Computed values

formula	symmetry	functional	remark	result	observed
Fe2GaAs	P2_1	MACE-MPA-0 (machine-learned potential)	-	frequency of the lowest Γ-point optical mode (negative values denote imaginary frequencies) 95.71 cm^-1	-
SnO2	P6_222	r2SCANh	-	theoretical smallest direct gap 3.581 eV	SnO2 (P42/mnm): band gap 3.6 eV (bulk)
4H-SiC	P6_3mc	r2SCAN	-	theoretical band gap 2.60 eV	band gap 3.26 eV (4H, below 5 K)
CuAl3	R-3m	LDA (VWN)	doubtful	mean density of states in a window of roughly ±0.2 eV centred on EF 0.414 states/eV per atom; ⟨vF⟩ 9.259 10⁵ m/s	-